Calculated properties

hybrid DFT (HSE06) run on β-N₄Si₃, gold-on-silicon substitution (AuSi), charge -2, spin 1/2, about C1 symmetry, nucleus: N with 3 Si at 1.72 to 1.75 Å, 4.65 Å from the atom with the most spin finished: principal component of A(¹⁴N) with the smallest absolute value = 3.99 MHz, principal component of A(¹⁴N) with the second-largest magnitude = 4.07 MHz, ¹⁴N hyperfine A-tensor eigenvalue with the largest absolute value = 7.51 MHz, core polarisation term of the ¹⁴N isotropic HFCC = -1.01 MHz